DFT results

Calculations on the reaction Ir(CH2CHCHCH2)(Cp)* → Ir(CH2CHCHCH2)* + (Cp)* on Ir(211) precovered with 5.5 H per nm² (1.82 nm² cell) with r2SCAN+rVV10//rev-vdW-DF2 (remark: the same calculation in rev-vdW-DF2 missed its lab check on clean surfaces' barriers; the barrier may be far too high, as the path may not begin at the reactant's lowest pose; DFT didn't follow the whole path) yield an energy barrier for the surface reaction from the adsorbed initial state of 1.57 eV and a transition-state energy relative to the gas-phase reactant of -2.29 eV.
Calculations on the gas-phase ligand-exchange reaction SiCl2(CH2CH3)2 + Zn(C2H5)2 → SiCl(CH2CH3)3 + Zn(C2H5)Cl with ωB97X-D3(BJ) yield a distance between the Si and Cl atoms of the reacting bond in the first reactant of 2.06 Å, a first-reactant Mayer bond order for the Si–Cl bond that undergoes reaction of 1.15, a Hirshfeld partial charge on the Si atom of the first reactant of 0.37 e, a length of the reacting Zn–C bond in the second reactant of 1.96 Å, a BO_Mayer(Zn–C) of the reacting bond in reactant 2 of 0.97 and a q(Zn) (Hirshfeld, second reactant) of 0.48 e.
With HSE06 (relaxed in HSE06) + transition-state theory with r2SCAN prefactors, we obtain for an O vacancy in amorphous In-Ga-Zn oxide (In:Ga:Zn = 10:1:1) (mean over samples) (remark: a learned potential made the glass; not checked against measurements) a log10 D (cm²/s) at 100 °C, q = +2 of -19.9, a log10 D (cm²/s) at 200 °C, q = +2 of -16.0, a log10 D (cm²/s) at 300 °C, q = +2 of -13.6 and a log10 D (cm²/s) at 400 °C, q = +2 of -11.8.
With PBEsol on r2SCAN geometries, we obtain for Al impurity in TiSi in Pnma (chemical-potential range limited by precipitation of the pure elements or by vacancies forming spontaneously, without other compounds as competing phases) (remark: not checked against measurements) an equilibrium activation energy for diffusion by the interstitial mechanism, relative to its most stable site (Ti-rich limit) of 7.03 eV and an equilibrium activation energy for diffusion by the interstitial mechanism, relative to its most stable site (Si-rich limit) of 5.34 eV.
Calculations on a Cl atom (bonded to 3 W of the surface) of the adsorbed product of the step AlCl3 → AlCl2* + Cl* on uncovered (110) face of tungsten (θ = 0.88 nm⁻²) with r2SCAN+rVV10 (remark: the product may have lower forms) yield a minimum adsorbate–substrate bond length d(Cl–W) of 2.47 Å, a d_max(Cl–W_surf) of 2.58 Å and a perpendicular height above the outermost heavy atom of the adsorbate-free substrate of 1.9 Å.
Calculations on an O atom (bonded to 2 In and 2 Ga; 2.95 Å from the defect) at interstitial H (charge -1; as a hydroxyl; nearest metals Ga at 2.3 Å, Ga at 2.4 Å, In at 2.8 Å, In at 3.0 Å and In at 3.1 Å) in a-InGaO (In:Ga = 3:1) with DFT-r2SCAN (remark: such values missed their lab check; a learned potential made the glass; it may ionize in a larger cell; metals trap two of the electrons, and in HSE06 such forms are almost never as stable as charge +1; the sign means little, as η is near 1) yield a nuclear quadrupole coupling constant C_Q of ¹⁷O of 2.17 MHz and an asymmetry parameter of the nuclear quadrupole interaction of 0.99.
Calculations on silicon-doped wurtzite AlN (6.25% of the cation sites) with 2.08% compensating cation vacancies (uniform switching path through layered-hexagonal, (0001) film, ε_biax = -3%, one quasirandom Al44Si3N48 cell) with DFT (LDA) (remark: not checked against measurements) yield a ferroelectric switching energy barrier of 618.0 meV per formula unit, a ΔE between final and initial polarization states, E_final − E_initial, with dopants kept on their original sites of -0.2 meV per formula unit and a Ps = ΔP/2 along the c axis of 153.3 μC/cm².
Calculations on Sb on Ti's site in rhombohedral BaTiO3 in R3m with DD-RSH-CAM (remark: this method missed its lab check) yield a trap level Et − Ev (+1/0) of 3.78 eV and a donor ionization energy (+1/0) of 1.41 eV.
Calculations on the pre-reactive complex for the protonolysis reaction Sc(NH2)Br2 + NH3 → Sc(NH2)2Br + HBr in the gas phase (spin multiplicity 1) with ωB97X-D3(BJ) yield a length of the Sc–Br bond that is cleaved in the reaction of 2.48 Å, a Mayer bond order of the reaction's scissile Sc–Br bond of 0.94, a length of the H–N bond that is cleaved in the reaction of 1.02 Å, a Mayer bond order of the reaction's scissile H–N bond of 0.96, a Sc–N distance (bond formed in the reaction) of 2.28 Å and a Mayer bond order of the Sc–N bond formed in the reaction of 0.41.
With rev-vdW-DF2, we obtain for AlCl2 adsorbed on AlCl-precovered Rh(111) with 9.9 AlCl per nm² (simulation cell of 1.01 nm² in the surface plane) (remark: this method missed its lab check on clean surfaces; an adsorbed state may be short-lived) a formation energy E_f with respect to solid aluminum and gaseous HCl and H2 of -2.53 eV.
With HSE06 on r2SCAN geometries, we obtain for an O atom (bonded to 2 In and 1 Ga; 2.72 Å from the defect) at an O vacancy holding one H (charge +1; as H on metal; the missing O was bonded to 2 In and 2 Ga; nearest metals In at 1.9 Å, Ga at 2.0 Å, In at 2.1 Å, Ga at 2.9 Å and Ga at 3.6 Å) in a-InGaO (In:Ga = 2:1) (remark: such values missed their lab check; a learned potential made the glass; includes a lasting rearrangement of the glass) a nuclear quadrupole coupling constant C_Q of ¹⁷O of 5.15 MHz.
Calculations on a Si dangling bond (backed by three Si) near the interface of HfSiO4 on Si(001) (0.5 Å into the Si from interface 2, the lower (001) face of Si against HfSiO4, total charge -1, reaction: Si-H → H in one of that atom's back bonds) with DFT-r2SCAN (remark: one path at one site in one model; a carrier stays in the bands, so the reacting atoms have another charge; the same calculation in HSE06 missed its lab check) yield an activation barrier in the forward direction of 1.58 eV, an Ea,rev of 0.13 eV and an energy of reaction (final minus initial state) of 1.46 eV.
Calculations on 1L-SnTe in the SnS-type phase (at -2% strain along the armchair axis with the other axis held, in a form that is relaxed from a start with the two planes slid opposite ways, and the metals close together between the chalcogens, on the polar form's lattice) with r2SCAN+rVV10 (remark: not checked against measurements) yield an E − E_polar of 183.98 meV per 4-atom cell.
With ωB97M-V/C-PCM//B3LYP-D4, we obtain for the Si-Sn oxidation reaction of SiH3-SnH3 (a molecular model of SiGeSn) with aqueous peroxyacetic acid (with 3 extra water molecules treated explicitly, 1 mol L⁻¹ etchant, oxidation via a multistep mechanism) (remark: this method missed its lab check; no saddle was found, so a constrained structure stands in for it) a Gibbs energy of activation Δ‡G for TS1 measured from the isolated reactants (formation of the Si-O bond, 25 °C) of 108.9 kJ mol⁻¹.
With DFT-r2SCAN, we obtain for Br trapped at a vacancy of Zr in ZrN in Fm-3m (remark: not checked against measurements; the small cell strains the interstitial, raising its energy) a log₁₀ cv for 50% Br trapping at 100 °C (cv in vacancies per host atom) of -61.9, a log₁₀ cv for 50% Br trapping at 400 °C (cv in vacancies per host atom) of -34.6 and a log₁₀ cv for 50% Br trapping at 800 °C (cv in vacancies per host atom) of -21.9.
With optB86b-vdW on r2SCAN geometries, we obtain for Ga_i migration in Mo3Si in Pm-3n (remark: not checked against measurements) an Em (3D) of 1.15 eV and a solution energy at the highest saddle point, relative to bulk Ga of 7.11 eV.
With PBE0-D3(BJ)/SMD//B3LYP-D4, we obtain for the aqueous cleavage of the Si-H bond of Si-H on the dimer of a nine-atom cage cut from Si(100) and capped with H (a cluster model of silicon) by HF with H3O⁺ (3 further explicit waters, etchant at 1 mol/L, its parts already together, direct path with no adduct) (remark: this method missed its lab check) a ΔG of the reactant complex vs. separated reactants (25 °C) of 26.5 kJ mol⁻¹ and a G(TS) − ΣG(isolated reactants) at 25 °C for Si–F formation and Si–H scission with H transfer of 130.3 kJ mol⁻¹.
With DFT-HSE06, we obtain for the Be_Al defect in Al4Sb3As in P-43m (ordered alloy) (remark: not checked against measurements) a maximum stable charge state of 0.00 e and a lowest stable defect charge state of -1 e.
Calculations on Si on Al's site next to a vacancy of O in theta-Al2O3 in C2/m (charge -1, at a 3-fold site of O, C1 symmetry, atom: the defect's Si, with 3 O and 1 Al as neighbours) with PBEsol at r2SCAN's lattice yield an Einstein wavenumber ν̃_E in the stiffest direction with the remaining atoms held fixed of 496 cm^-1.
Calculations on H_i–O_N in AlN (overall spin moment 0 μB when the defect charge is +2, 1 μB when it is +1, metastable arrangement when it is +2) with HISS (remark: one charge is never the lowest (negative U); the pair isn't bound at some charges; such values missed their lab check) yield a Franck–Condon relaxation energy in charge state +2 after a vertical transition from charge state +1 of 4.13 eV.
Calculations on a zero-bias junction of w-Al0.67Sc0.33N(0001) with Ti-terminated TiN(111) on both sides (8 cation planes thick, ordered alloy with zigzag chains of the rarer cation, rock-salt TiN strained to fit the film, single domain, with Al in place of the metal of the electrode's first plane at its top interface, polarized toward the top interface, planes counted from the interface that the polarization points away from) with r2SCAN+rVV10 (remark: not checked against measurements; the electrode is strained by up to 5.6%) yield a PDOS of cation plane 7 at the Fermi level of 0.0031 per eV per cation and a PDOS of cation plane 8 at the Fermi level of 0.021 per eV per cation.
With r2SCAN molecular dynamics, we obtain for a recoiling P atom in InP in F-43m (bonded to 4 In, 144-atom cell at 0 K, kicked along [-0.2 -1 -0.57], 29° from pointing at a bonded neighbour, on a line that passes 1.2 Å from the In atom 2.2 Å ahead, one trajectory after a recoil of 14.3 eV) a primary knock-on atom (PKA) kinetic energy Ek at a simulation time of 3.59 fs of 13.63 eV, a primary knock-on atom (PKA) kinetic energy Ek at a simulation time of 6.06 fs of 12.26 eV, a primary knock-on atom (PKA) kinetic energy Ek at a simulation time of 8.69 fs of 9.93 eV, a primary knock-on atom (PKA) kinetic energy Ek at a simulation time of 11.67 fs of 7.01 eV, a primary knock-on atom (PKA) kinetic energy Ek at a simulation time of 17.19 fs of 5.56 eV and a primary knock-on atom (PKA) kinetic energy Ek at a simulation time of 26.14 fs of 6.58 eV.
With DFT-r2SCAN, we obtain for CoAl in Pm-3m (in biaxial tension in (100), equal strains in the plane, free along its normal) (remark: run without spin, though a magnetic state lies lower at the highest stress; past the first instability in r2SCAN) a perpendicular strain ε⊥ at an in-plane biaxial strain of 18% of -7.4 %, a perpendicular strain ε⊥ at an in-plane biaxial strain of 20% of -8.2 %, a perpendicular strain ε⊥ at an in-plane biaxial strain of 22% of -9.2 % and a perpendicular strain ε⊥ at an in-plane biaxial strain of 24% of -10.3 %.
Calculations on P trapped at a vacancy in Al in Fm-3m (P next to 12 Al, including the vacancy's formation, P taken from PH3 with release of H2) with RPBE on rescaled r2SCAN geometries (remark: not checked against measurements) yield a solution energy without ZPE correction of 0.76 eV and a solution energy with zero-point vibrational energy (ZPVE) evaluated at the r2SCAN level of 0.54 eV.
With PBE0-D3(BJ)/SMD//B3LYP-D4, we obtain for the reaction H2O2 + Sn(OH)3(OSnF2(OH)) → SnF2(OH)(OOH) + Sn(OH)4 in aqueous solution (undissociated solutes at 1 mol L⁻¹ in pure water, no explicit solvent molecules) (remark: checked against only a few measurements) a reaction free energy at 25 °C of 14.6 kJ mol⁻¹.
With optB88-vdW//rev-vdW-DF2, we obtain for the surface reaction Ru(acac)3(ads) → Ru(acac)2(ads) + acac(ads) on Ru(0001) at an initial Al coverage of 13.2 nm⁻² (1.59 nm² cell, acac: acetylacetonate) (remark: the same calculation in rev-vdW-DF2 missed its lab check on clean surfaces' barriers; the surface itself rearranges; the search may have missed a lower arrangement of the layer; DFT didn't follow the whole path; the clean surface's value is doubtful) a change in transition-state energy from the clean surface, with both energies relative to the gas of 0.33 eV.
Calculations on an O atom (bonded to 3 Ga at 1.84 to 1.98 Å) in a-GaZnO (Ga:Zn = 5:1) (sample 5, generated by quenching, no defect introduced) with r2SCAN with semicore states (remark: such values missed their lab check; a learned potential made the glass; the sign means little, as η is near 1) yield a nuclear quadrupole coupling constant C_Q of ¹⁷O of 4.50 MHz.
With DFT-HSE06, we obtain for Na_i–Zn_Si in Si (charge 0, spin 1/2, about Cs symmetry, nucleus: Si with 3 Si at 2.33 to 2.40 Å, 1 Zn at 2.45 Å and 1 Na at 2.73 Å, 4.02 Å from the atom with the most spin, mean of 2 alike) (remark: probably depends on the cell's size; rough, as it's sensitive to the k-mesh; the isotropic part lacks core polarization) a ²⁹Si A-tensor principal component of least magnitude of -2.22 MHz, a ²⁹Si principal hyperfine coupling constant (intermediate in magnitude) of -2.66 MHz and a ²⁹Si A-tensor eigenvalue of greatest magnitude of -14.7 MHz.
With rev-vdW-DF2, we obtain for 6-atom Re nanocluster on adsorbate-free beta-Si3N4(0001) (before reaction with the surface) (remark: the same calculation in r2SCAN+rVV10 missed its lab check; the surface is metastable, as it has a lower form) an energy of the non-flat (heaped or upright) geometry referenced to the flat-lying geometry of -1.20 eV.
With r2SCAN+rVV10//rev-vdW-DF2, we obtain for the reaction Ni(dmap)2* → Ni(CH3N(CH3)CH2C(CH3)O)(dmap)* + H* on Ni/Si-terminated NiSi(111) precovered with 2.6 Si per nm² (1.54 nm² cell, dmap: 1-dimethylamino-2-propoxide) (remark: the same calculation in rev-vdW-DF2 missed its lab check on clean surfaces' barriers; the barrier may be too high, as the path starts above the reactants' lowest state; the clean surface was searched harder than the layer; it binds differently on the clean surface) a change in transition-state energy from the clean surface, with both energies relative to the gas of 2.19 eV.
Calculations on cleavage of chlorine from surface-bound AlH2Cl, with AlH2 and Cl both staying adsorbed, on NiAl(100) terminated by aluminum with harmonic transition-state theory on RPBE//rev-vdW-DF2 (remark: an earlier saddle may be higher) yield a lg(k_fwd/s⁻¹) at 200 °C of 7.5, a lg(k_fwd/s⁻¹) at 300 °C of 8.3, a lg(k_fwd/s⁻¹) at 400 °C of 8.8, a lg(k_rev/s⁻¹) at 300 °C, site-normalised, unit coverages of 7.1 and a log10 of the probability of reaction per surface impingement from the gas at 300 °C of 0.0.
Calculations on C-substituted cubic BN (F-43m) ([C] = 5.3×10²¹ cm⁻³, 6.25% of N sites) (non-SOC calculation, ordered array of neutral impurities, host at its undoped r2SCAN lattice constants) with LAK on r2SCAN geometries (remark: the same calculation in HSE06 missed its lab check) yield a theoretical hole-induced band gap change in the pristine host (jellium model, equal carrier density) of 0.107 eV, a conductivity effective mass of the undoped host with an equal hole concentration in jellium of 0.758 m_0 and an unscreened plasmon energy of the undoped host at matched hole density in a homogeneous neutralizing background of 3.11 eV.